Calculated properties

compound  symmetry  functional  result
BaO₆PbSn₂  P4/mmm  r²SCAN  crystallographic density Dx 8.118 g cm⁻³; average nearest-neighbor distance 2.218 Å; unit-cell parameter a 4.109 Å
CdLi₃  Fm3̄m  LDA  crystallographic density Dx 3.343 g cm⁻³; average nearest-neighbor distance 2.780 Å; unit-cell parameter a 6.421 Å; average nearest-neighbor distance at the 8-coordinate Cd site 2.780 Å